Calculations on a free-standing (100) film of 8 cation layers cut from tetragonal (P42/nmc) ZrO2 (indexed on a 3.6 × 3.6 × 5.2 Å cell, at +1.5% biaxial strain, bare) with HSE06 on r2SCAN+rVV10 geometries (remark: not checked against measurements) yield an energy of the equally strained parent crystal relative to the unstrained bulk monoclinic (P21/c) phase of 110.8 meV per cation.
With LDA on r2SCAN+rVV10 geometries, we obtain for a vacuum-separated Hf0.5Zr0.5O2 (111) slab containing 5 cation planes and constructed from the non-centrosymmetric orthorhombic structure (space group Pca2_1) (c is the polar axis, cation planes alternate between Hf and Zr, in-plane strain +1.5% (biaxial), nothing adsorbed) (remark: not checked against measurements) an energy of the equally strained parent crystal relative to the unstrained bulk monoclinic (P21/c) phase of 79.2 meV per cation and a difference in vacuum energy level, positively poled face minus negatively poled face of -1.16 eV.